First-principles data

When Sb substituting for Mg (SbMg) in ScMgKN$_{2}$ (space group P$\bar{4}$m2) (1 in 8) is calculated with DFT-PBE (remark: doubtful), the net μ$_{spin}$ per cell is 0.173 μB and the maximum local spin moment is 0.007 μB. We ran DFT-PBEsol on Pb substituting for In (PbIn) in 2H-copper indium oxide (1 in 8) and found that its a is 3.344 angstrom, its c is 11.58 angstrom, its average of the 6 shortest interatomic distances from the doping site is 2.333 angstrom and its relative variation of the volume per atom is 2.438 %. When the (11$\bar{2}$0) face of 9R-zinc monosulfide (space group R3m) (7.6 Å film) is calculated with DFT-PBEsol, the ionisation energy is 6.15 eV. In the lab, ZnS (phase not stated) shows an ionisation energy of 7.5 eV (photothreshold). We ran DFT-PBE on SiC$_{3}$ (space group P$\bar{4}$m2) and found that its maximum zone-centre vibrational frequency of the computational cell is 1039 cm⁻¹.